Computed values

We ran HSE06 on the TaCrAlC (101̄0) surface (P6₃mc, hexagonal) (thickness t = 5.1 Å) and found that its workfunction is 4.46 eV. We ran PET-MAD-S 1.6 (machine-learned potential) on LaIr₂SiGe (I2₁2₁2₁, orthorhombic) and found that its G_Hill is 53.08 GPa, its VRH Young's modulus is 140.8 GPa, its highest Γ-point phonon frequency of the simulation cell is 331.9 1/cm, its enthalpy of mixing ΔH_mix from the P4/nmm end members LaIr₂Ge₂ and LaIr₂Si₂ is -0.360 meV/atom, its ν_VRH is 0.326 and its polycrystalline P-wave velocity is 4.238 km s⁻¹. We ran PBEsol on Sb substituting for Ti in TiAl2 (I41/amd) (1 in 8) and found that its substitution energy is 2.49 eV. When a neutral Ta vacancy (site 2 of 3) in Ta5Ru6Pt (C2/m) (24-atom cell) is calculated with MS0, the density of states within about 0.4 eV of the Fermi energy is 0.583 states/eV per atom. When the (100) surface of SrPSe3 (P21/c) (11.5 Å film) is calculated with HSE12, the E_vac − E_VBM is 6.11 eV. We ran PBEsol+D3(BJ) on the MgB₂S₄ (1 0 1) surface (I4/m, tetragonal) (thickness t = 12.3 Å) and found that its electron affinity is 3.78 eV. We ran vdW-DF2 on a sheet of YbOBr (P4/nmm) (2 layers) (remark: 4f levels left out) and found that its E_vac − E_VBM is 7.63 eV. When Sb replacing Si in SrCu₂SiS₄ (I4̄2m, tetragonal) (site fraction 1/4) is calculated with r2SCAN, the substitution energy is 3.30 eV.